{"compound": "CsNaCdO2", "space_group": "C2/m", "method": "r2SCAN meta-GGA", "volume [Å3/atom]": 20}
{"compound": "Bi2NiTiO6", "space_group": "Pc", "method": "r²SCAN+U", "magnetization M [μB per atom]": 0.0}